| Formula | Space group | System | Theory | Remark | Result |
|---|---|---|---|---|---|
| SrCuSbOSe2 | P21/m, #11 | fluorine-for-oxygen substitution, growth conditions most conducive to defect formation | r²SCAN with HSE06 band edges | - | defect formation energy ΔHD,q (q = +1, EF = EV) 0.18 eV |
| BaTaF7 | Pa-3 | Y on Ba's site, site 4b at 0.5 0.5 0.5, in the growth that favours it most | r²SCAN with HSE06 band edges | further charges may be stable | defect formation energy ΔHD,q (q = 0, EF = EV) 1.13 eV |
| MgAl2TiO6 (magnesium aluminum titanium oxide) | R3, #146 | aluminum on the titanium site, growth conditions most conducive to defect formation | r²SCAN with HSE06 band edges | - | defect formation energy ΔHD,q (q = 0, EF = EV) 1.59 eV |
| LaSeF | P63/mmc, #194 | chlorine-for-selenium substitution, growth conditions most conducive to defect formation | r²SCAN with HSE06 band edges | further charges may be stable | defect formation energy ΔHD,q (q = 0, EF = EV) 0.26 eV |
| monoclinic Sc2O3 | - | nitrogen-for-oxygen substitution, Wyckoff 2a (0, 0, 0), at the chemical potential limit that most favors the defect | r²SCAN with HSE06 band edges | - | defect formation energy ΔHD,q (q = +2, EF = EV) -0.56 eV |
| tetragonal rutile SnO2 | - | chlorine-for-oxygen substitution, growth conditions most conducive to defect formation | r²SCAN with HSE06 band edges | further charges may be stable | defect formation energy ΔHD,q (q = +1, EF = EV) -0.10 eV |
| Ba5Si2N6 | P212121, #19 | sulfur-for-nitrogen substitution, 4a site at x = 0.14, y = 0.56, z = 0.56, in equilibrium with the competing phases the host would decompose into | r²SCAN with HSE06 band edges | further charges may be stable | defect formation energy ΔHD,q (q = +1, EF = EV) 0.68 eV |
| MgAu2F8 (magnesium gold fluoride) | P21/c, #14 | lithium-for-magnesium substitution, growth conditions most conducive to defect formation | r²SCAN with HSE06 band edges | further charges may be stable | defect formation energy ΔHD,q (q = 0, EF = EV) 0.79 eV |
| ZrTiO4 (zirconium titanium oxide) | P2/c, #13 | zirconium on the titanium site, growth conditions most conducive to defect formation | r²SCAN with HSE06 band edges | - | defect formation energy ΔHD,q (q = 0, EF = EV) 0.68 eV |
| Ba2LaSbO6 | R-3, #148 | nitrogen-for-oxygen substitution, growth conditions most conducive to defect formation | r²SCAN with HSE06 band edges | - | defect formation energy ΔHD,q (q = +2, EF = EV) -0.30 eV |
| 2H-BaNiO3 | P63/mmc | Ba on Ni's site, in the growth that favours it most | r²SCAN with HSE06 band edges | - | defect formation energy ΔHD,q (q = +2, EF = EV) 3.53 eV; defect formation energy ΔHD,q (q = 0, EF = EV) 6.35 eV; defect formation energy ΔHD,q (q = -1, EF = EV) 8.29 eV; defect formation energy ΔHD,q (q = -2, EF = EV) 10.89 eV |
| Ba3In2O6 (barium indium oxide) | I4/mmm, #139 | barium interstitial, growth conditions most conducive to defect formation | r²SCAN with HSE06 band edges | further charges may be stable | defect formation energy ΔHD,q (q = +2, EF = EV) -1.16 eV; defect formation energy ΔHD,q (q = +1, EF = EV) 0.90 eV; defect formation energy ΔHD,q (q = 0, EF = EV) 2.98 eV |
| AlF3 | Cmcm | Ho on Al's site, site 8d at 0.25 0.25 0, in the growth that favours it most | r²SCAN with HSE06 band edges | - | defect formation energy ΔHD,q (q = +1, EF = EV) -0.36 eV; defect formation energy ΔHD,q (q = 0, EF = EV) 1.71 eV |
| C-type Y2O3 | - | carbon-for-yttrium substitution, Wyckoff position 24d at (0.28, 0, 0.25), chemical potential limit that minimizes the defect formation energy | r²SCAN with HSE06 band edges | - | defect formation energy ΔHD,q (q = +1, EF = EV) 0.60 eV; defect formation energy ΔHD,q (q = 0, EF = EV) 4.96 eV; defect formation energy ΔHD,q (q = -1, EF = EV) 7.81 eV; defect formation energy ΔHD,q (q = -2, EF = EV) 12.90 eV; defect formation energy ΔHD,q (q = -3, EF = EV) 18.04 eV |
| Ba2HfTiO6 (barium hafnium titanium oxide) | P4mm, #99 | niobium-for-titanium substitution, growth conditions most conducive to defect formation | r²SCAN with HSE06 band edges | further charges may be stable | defect formation energy ΔHD,q (q = +1, EF = EV) -3.21 eV; defect formation energy ΔHD,q (q = 0, EF = EV) 0.40 eV |
| Sc2In4O9 (scandium indium oxide) | P-3c1, #165 | chlorine-for-oxygen substitution, Wyckoff position 12g (0.04, 0.36, 0.92), chemical potential limit giving the lowest defect formation energy | r²SCAN with HSE06 band edges | further charges may be stable | defect formation energy ΔHD,q (q = +1, EF = EV) -1.22 eV |